Simulation summary

We ran binary-encounter-Bethe (BEB) theory on Hartree-Fock orbitals with an ωB97M-V threshold on gaseous Mo(NtBu)H (name: (tert-butylimido)hydridomolybdenum) (remark: not checked against measurements; Hartree-Fock's electronic state may differ from DFT's) and found that its total EI cross section (50 eV) is 16.8 Å², its total EI cross section (70 eV) is 17.8 Å², its total EI cross section (100 eV) is 17.3 Å², its total EI cross section (200 eV) is 13.7 Å², its total EI cross section (500 eV) is 8.08 Å² and its total EI cross section (1000 eV) is 4.90 Å².